Computed values

Task: estimate the WC result for TaW2Ru in C2/m.
Answer: density of states within about 0.2 eV of the Fermi level 0.749 states/eV per atom and mean Fermi velocity 4.792 10⁵ m/s